SrYLuH8 (Pmm2), superlattice period 2 + 2 by SOGGA → computed E_gap 0.00 eV
BaAg2Ge2 (I4/mmm) by r²SCAN → computed E_gap 0.00 eV
Ti2Rh (I4/mmm) by GGA-PBEsol → computed E_gap 0.00 eV [lab value: Ti2Rh (phase not stated): band gap 0 eV (a metal, no gap)]
CdHgO2 (Pmma), 1 + 1 superlattice by HSE06+D3(BJ) → computed E_gap 0.00 eV
beta-V2N (P-31m) by GGA-PBEsol → computed E_gap 0.00 eV
Nb4Te4SeS (P2/m), 2 + 2 superlattice by GGA-PBEsol → computed E_gap 0.00 eV
YAgSi (P63/mmc) by HSE → computed E_gap 0.00 eV
Nb2MoCu (P4/mmm) by GGA-PBEsol → computed E_gap 0.00 eV